First-principles data

We ran r²SCAN on the As–S complex (AsSi–SO) in α-quartz SiO2 (charge -1, atom: As with 3 O at 1.82 to 1.99 Å and 1 S at 2.28 Å, part of the defect) and found that its ground-state partial charge on arsenic from Bader analysis is 1.62 e.
We ran PW6B95-D3(BJ)//ωB97X-D3(BJ) on the gas-phase abstraction Ir(MeCp)(chd) + CH3 → Ir(cyclo[CH2CHCHCHCHCH])(MeCp) + CH4 (chd: 1,3-cyclohexadiene) (remark: the same calculation in ωB97M-V missed its lab check on activation energies) and found that its activation enthalpy at 298 K relative to the separated reactants on the doublet surface is 24.1 kJ/mol.